| Compound | System | Functional | Remark | Result |
|---|---|---|---|---|
| periclase (magnesium monoxide) | complex formed by Mg-site Sc and the O vacancy, charge 0, spin 1/2, about C2v symmetry, nucleus: O with 5 Mg at 2.03 to 2.14 Å and 1 Sc at 2.21 Å, 2.21 Å from the atom with the most spin, mean of 2 alike | HSE | - | ¹⁷O isotropic hyperfine coupling constant -7.73 MHz; anisotropic ¹⁷O hyperfine coupling constant b (A∥ = a + 2b) -5.59 MHz; eQV_zz/h at the ¹⁷O nucleus -0.74 MHz; asymmetry parameter of the electric-field-gradient (EFG) tensor 0.30; atomic spin population (Voronoi partitioning) 0.045 electrons; s contribution to the site's PAW-sphere spin magnetisation 0.001 electrons |
| substitutional Mg on the Ga site near the a-SiO2/a-InGaZnO4 interface, model 2 | 3.9 Å into the a-InGaZnO4 from interface 1 | r²SCAN | one site in one model; a metastable level in HSE06; involves a charge at which the stack's own anions bond to each other; the same calculation in HSE06 missed its lab check | +1/0 CTL referenced to the VBM of amorphous InGaZnO4 0.55 eV |